We ran PBEsol on PtTe2 [P-3m1] and found that its average DOS within approximately ±0.2 eV of the Fermi level is 0.417 states/eV per atom and its mean carrier speed at the Fermi energy is 5.804 10⁵ m/s.
We ran r2SCAN+SOC on SnTe [Pnma] (at 4 GPa) and found that its average DOS within approximately ±0.2 eV of the Fermi level is 0.056 states/eV per atom.
When rock-salt ScSe [Fm-3m] (+1% biaxial strain in the (001) plane) is calculated with GW (G0W0 from PBEsol), the average DOS within approximately ±0.2 eV of the Fermi level is 0.584 states/eV per atom and the mean carrier speed at the Fermi energy is 6.992 10⁵ m/s.
We ran vdW-DF3-opt2 on TiRh5 [Cmmm] and found that its average DOS within approximately ±0.2 eV of the Fermi level is 1.097 states/eV per atom.
When Zn2Cu [P4/nmm] (on the lattice of Ag2Cu) is calculated with WC, the average DOS within approximately ±0.2 eV of the Fermi level is 0.307 states/eV per atom.
We ran PBEsol on ordered Sn0.5Ge0.5 [P-3m1] (+0.8% biaxial strain in the (0001) plane) and found that its average DOS within approximately ±0.2 eV of the Fermi level is 0.241 states/eV per atom, its mean carrier speed at the Fermi energy is 4.200 10⁵ m/s, its E_strain is 1.064 meV atom⁻¹ and its direction-averaged in-plane stress σ_ip (positive for tension) is 0.716 GPa.
We ran HSE06 on TaMo2W3 [P4/mmm] (on the lattice of TaNb2W3) and found that its average DOS within approximately ±0.2 eV of the Fermi level is 0.331 states/eV per atom.
When LuCoC2 [Amm2] (+2.25% shear strain between [001] and [010]) is calculated with HSE06, the average DOS within approximately ±0.2 eV of the Fermi level is 0.173 states/eV per atom, the E_strain is 2.743 meV atom⁻¹ and the shear stress τ is 3.456 GPa.
When ZnPt2In [Pmm2] (on the lattice of MgPt2In) is calculated with HISS, the average DOS within approximately ±0.2 eV of the Fermi level is 0.229 states/eV per atom and the mean carrier speed at the Fermi energy is 12.98 10⁵ m/s.
We ran GAM on TaGeSi [Fdd2] (on the lattice of MoGeSi) and found that its average DOS within approximately ±0.2 eV of the Fermi level is 0.302 states/eV per atom.
We ran AM05 on ZnRhF6 [R-3] and found that its average DOS within approximately ±0.2 eV of the Fermi level is 0.831 states/eV per atom, its spin polarisation near the Fermi level is -92.92 % and its highest spin magnetic moment among all atomic sites is 0.651 Bohr magnetons.
When Pt2Au [P-3m1] is calculated with r²SCAN, the average DOS within approximately ±0.2 eV of the Fermi level is 1.105 states/eV per atom, the mean carrier speed at the Fermi energy is 4.363 10⁵ m/s, the orientationally averaged unscreened plasma frequency is 7.109 eV, the in-plane Drude plasma frequency is 7.505 eV, the unscreened plasma frequency along c is 6.239 eV and the ρ_0λ averaged over transport directions is 5.796 10⁻¹⁶ Ω m².